When a self-supporting film (orientation (110), thickness 1.3 nm) of scandium trialuminide (Pm-3m) (9 atomic layers, Al-terminated on both sides, ordered N adlayer of 4.2 atoms/nm² on the top surface) is calculated with r2SCAN meta-GGA (remark: not checked against measurements), the E_ads per N atom (vs. ½ N2, negative = exothermic, ZPE excluded) is -1.35 eV.
When the formation of solid Ti5Si3 via 5 Ti(N(CH3)2)4(g) + 9 SiH2I2(g) → Ti5Si3(s) + 6 SiHI3(g) + 20 CH3NCH2(g) + 16 H2(g) is calculated with optB88-vdW//rev-vdW-DF2 (remark: this method missed its lab check, putting depositions too far uphill), the electronic energy of reaction is 27.30 eV, the thermodynamic driving force as ΔG of reaction at 200 °C, each gas at 1 bar is 5.81 eV, the thermodynamic driving force as ΔG of reaction at 300 °C, each gas at 1 bar is 2.08 eV and the thermodynamic driving force as ΔG of reaction at 400 °C, each gas at 1 bar is -1.71 eV.